Simulation summary

crystal; symmetry; system; functional; formation energy [eV atom⁻¹]; experimental value
orthorhombic Rb2Se (dirubidium selenide); #62; -; r2SCAN meta-GGA; -1.25; -
orthorhombic K2TiO3 (potassium metatitanate); #63; -; r2SCAN+rVV10; -2.70; formation enthalpy -1610 kJ/mol, or -2.781 eV/atom
orthorhombic Na2ReN3; #36; -; r2SCAN meta-GGA; -0.41; -
hexagonal Nb4InB6S2; #187; -; r2SCAN meta-GGA; -0.83; -
orthorhombic LiAl2AsS2; #36; -; r2SCAN meta-GGA; -1.17; -
monoclinic Sc16Ni15; #6; spin polarisation off; r2SCAN meta-GGA; -0.42; -
trigonal PbHg6As2S2F6; #156; -; r2SCAN meta-GGA; -1.07; -
monoclinic Mg5Ag9; #8; spin polarisation off; r2SCAN meta-GGA; -0.14; -
tetragonal TaRh; #123; -; r2SCAN meta-GGA; -0.50; -
triclinic Pd15As2; #2; spin polarisation off; r2SCAN meta-GGA; -0.16; -
tetragonal SmRu2Si2; #139; -; DFT-LDA; -0.91; -
tetragonal Ca5Mg4Si4; #87; -; r2SCAN meta-GGA; -0.42; -
orthorhombic CsPd2Rh2O8; #63; -; r2SCAN meta-GGA; -0.88; -
cubic ordered Ba0.5Ca0.5Bi3; #225; -; r2SCAN meta-GGA; -0.45; -
Cu(O2)2; Pnnm; -; r2SCAN+U+rVV10; -0.14; -
cubic HfTa7Pt8Ga8; #216; -; r2SCAN meta-GGA; -0.71; -
PrGaO3; Pnma; -; r2SCAN meta-GGA; -2.90; -
LiSr4BiTe3; Pnma; -; r2SCAN+rVV10; -1.66; -
rhombohedral Ga16Al15Ge2As31; #160; -; r2SCANh; -0.52; -
orthorhombic LaIrS3; #62; -; r2SCAN meta-GGA; -1.50; -
hexagonal Zr7W2Ge2C8; #194; -; DFT-LDA; -0.68; -
tetragonal Rb2CoAs2O7; #113; -; r2SCAN+U; -1.72; -
trigonal Mg3Si2Te6; #163; -; r2SCAN meta-GGA; -0.62; -
cubic Pr2Pd2O7; #227; -; r2SCAN meta-GGA; -2.00; -